First-principles data

## SrZnO2 (strontium zinc oxide) (Pna21), (100) surface plane, t_film = 9.4 Å
PBEsol+U results
remark: doubtful: it includes the strain energy of another functional's geometry
E_surf: 0.7 J m-2

## BiAsSe(110) surface (Pnma), t_film = 3.5 Å
DFT-PBEsol results
E_surf: 0.3 J m-2